Calculated properties

Ni(ClO2)Cl2 (space group Pc)
functional: r²SCAN+U
magnetization M: 0.0 Bohr magnetons per atom